Calculated properties

crystal & system & method & remark & result \\
\hline
α-cristobalite SiO2(101) with 4.9 single silanols per nm² & reaction O-SiH2(NMe2)* + H2O → O-SiH2(OH)* + HNMe2 (co-reactant's ligand exchange; following O-H* + SiH2(NMe2)2 → O-SiH2(NMe2)* + HNMe2; the grafted Si is bonded to one O of the surface), 1.63 nm² cell & HSE06-D3(BJ)//r²SCAN+rVV10 with a CCSD(T) cluster correction & not checked against measurements & adsorption energy E$_{ads}$ of the reactant (negative = exothermic) -0.69 eV; overall reaction energy ΔE (isolated reactants → isolated products) -0.05 eV; relative energy of the adsorbed product state before desorption (separated reactants = 0) -0.73 eV; volatile by-product desorption energy 0.68 eV \\
mono-I-terminated Ge(100)-(2×1) (one I bonded to each dimer atom) & etch step (*Ge)2(*GeI)GeI + HF(g) → (*Ge)2GeIF + *GeHI (HF breaking the Ge-Ge dimer bond), 1.28 nm² surface cell & rev-vdW-DF2//r²SCAN+rVV10 & not checked against measurements & E$_{ads}$ before reaction (negative = bound) -0.19 eV; energy change from the separated reactants to the product 0.83 eV; reaction energy from the separated reactants to the product, at the best site found 0.60 eV \\